Computed values

Crystal, Symmetry, Theory, Bulk modulus B_0 [GPa]
Rb3(O2)2F, No. 71, DFT (r2SCAN), 24